[SCAN] anatase-type SnO₂: E − E(Cc) = -426.6 meV atom⁻¹